r²SCAN gives TaFeRuIr (space group Pmmm) a reflectivity for light of wavelength 450 nm of 59 %, a reflectivity for light of wavelength 550 nm of 56 %, a reflectivity for light of wavelength 633 nm of 52 % and a reflectivity for light of wavelength 650 nm of 52 %.
r2SCAN+rVV10 predicts that Y4RuSe2 (space group Cmcm) has a V/N of 25.2 A^3/atom.
r2SCAN+rVV10 gives Pt3P2S8 (space group P-3m1) a computed energy gap of 2.00 eV.
r²SCAN gives SrCu4SbP2 (space group P4/mmm) a size of the Cu NMR quadrupolar coupling CQ of 18.3 MHz, a position of the highest-frequency peak in the copper NQR spectrum of 9.16 MHz, an electric field gradient (EFG) Vzz at antimony nuclei of -7.44 ×10²¹ V/m², a Sb-site field-gradient asymmetry parameter of 0.00, a size of the Sb NMR quadrupolar coupling CQ of 97.7 MHz and a position of the highest-frequency peak in the antimony NQR spectrum of 29.3 MHz.